r2SCAN+rVV10 gives an N atom (bonded to H, N and C) of intact adsorbed benzotriazole on bare Si(100), with buckled dimers (p(2×2)) (coverage 0.85 per nm²) a N-H bond distance of 1.01 Å, a d_N-N of 1.34 Å, a N-C bond distance of 1.35 Å and a Δz above the uppermost heavy atom of the adsorbate-free surface of 3.0 Å.

r²SCAN gives near-interface H interstitial in nitrided SiO2/4H-SiC on the polar faces (in a-SiO2 at a distance of 3.5 Å from interface 1, where the 4H-SiC (0001) Si face meets nitrided SiO2, attached to 1 O when q = +1 and 1 Si when q = -1) (remark: one site in one model; a metastable level in HSE06; its depth differs with its charge; the same calculation in HSE06 missed its lab check) a position of the +1/0 charge transition level relative to the valence-band maximum of 4H-SiC of 2.48 eV.

RPBE//r2SCAN+rVV10 predicts that the etch step *La + *OH + HBr(g) → *La-Br + H2O(g) (HBr turning OH into H2O) on hydroxylated hexagonal La2O3(0001), with 10.0 OH per nm² (1.20 nm² cell) (remark: not checked against measurements; a higher saddle may lie on the way; a lower path may exist; the saddle covers only a later part of the step; the saddle covers only part of the step; the saddle may be that of another motion; the surface has many forms, and lower ones may exist; the surface is metastable, as it has a lower form) has a reverse barrier from the adsorbed products of -0.02 eV.

RPBE//rev-vdW-DF2 gives HCO(ads) → CH(ads) + O(ads) on CoSi(100) with mixed Co/Si termination an energy barrier for the surface reaction from the adsorbed initial state of 0.93 eV.